1. YNbSe2Te2 in P-6m2, at 6 GPa: rev-vdW-DF2 volume 24.2 Å³ per atom
2. InGa5Te6, sheet, -1.2% biaxial strain in its plane: r2SCAN+D3(BJ) hole mass (harmonic mean over directions) 0.379 m_e
3. HfSSe, 2D slab: hybrid DFT (HSE06) calculated band gap 1.38 eV
4. tin germanide (SnGe3) in #160, -1% (0001) biaxial strain: LAK calculated band gap 0.00 eV
5. InGaPSb in #25: DFT-PBE lattice constant a 4.253 Å, lattice constant b 4.313 Å, lattice constant c 6.130 Å, density 4.980 g/cm³, mean distance to the nearest neighbour 2.559 Å
6. BN, sheet: PBE0@PBE electron affinity 0.68 eV
7. sodium barium ruthenium oxide (NaBa3Ru2O9) in #194: DFT-PBE (remark: not the ground state) energy of formation -1.88 eV per atom
8. zinc tin oxide (ZnSnO3) in #13: DFT-PBE energy of formation -1.35 eV per atom